Mg2Hg3ZnS6 (#156) (under an applied pressure of 0.5 GPa) was studied in DFT-PBEsol, where its calculated band gap equals 0.49 eV.
Within GW (G₀W₀@HSE06), Cd3BeSeTe3 (#156) is found to have a calculated band gap of 1.82 eV.
Within DFT-HSE06, Co2AlSi (#225) (spin polarization neglected) is found to have a calculated band gap of 0.00 eV.
Sc2O (#186) was studied in DFT-PBEsol, where its density of states within about 0.2 eV of the Fermi level equals 0.868 states/eV per atom.
Within SCAN, Cu3BiS4 (#215) is found to have a density of states within about 0.2 eV of the Fermi level of 0.596 states/eV per atom.
Hf2MnCo3 (#166) (biaxially strained by -1.5% in the (0001) plane) was studied in PBEsol+SOC, where its density of states within about 0.2 eV of the Fermi level equals 1.157 states/eV per atom, its largest spin moment on one atom equals 1.701 μB and its largest orbital moment on one atom, in size equals 0.015 μB.
Within DFT-HSE06, Bi3NbO7 (#20) (biaxially strained by +2.4% in the (010) plane) is found to have a calculated smallest direct gap of 3.194 eV.
Within r2SCAN+D3(BJ)-ATM+SOC, Sc5SiTe4 (#87) (biaxially strained by +1.5% in the (001) plane) is found to have a density of states within about 0.2 eV of the Fermi level of 0.603 states/eV per atom.
C6I2N4Te2 (#14) (under an applied pressure of 6 GPa) was studied in r2SCAN+D3(BJ), where its density of states within about 0.4 eV of the Fermi level equals 0.177 states/eV per atom.
Within PET-OMat-S (machine-learned potential), Ni2CoIn2 (#156) is found to have a volume of 16.0 Å³/atom.
Au2HgSiS3Se (#8) was studied in DFT-PBEsol (remark: doubtful), where its calculated smallest direct gap equals 0.241 eV.
C26H26Br2N2O3 (#2) was studied in OFR2 (remark: doubtful), where its hole mass (harmonic mean over directions) equals 2.187 m_e.
Ca2Ir4ZnSn3 (P-4m2) was studied in DFT-PBEsol, where its formation energy equals -0.39 eV/atom.
Within PET-OMat-S (machine-learned potential), Ta2W3Ru4 (#164) (remark: without LO-TO splitting) is found to have a highest zone-center phonon frequency of 193 cm-1.
MoGeO4 (#113) was studied in MACE-MPA-0 (machine-learned potential), where its volume equals 11.0 Å³/atom.
Within r2SCAN+SOC, Nb2VNi (Ama2) (-1.6% uniaxial strain along [010]) is found to have a density of states within about 0.2 eV of the Fermi level of 1.272 states/eV per atom.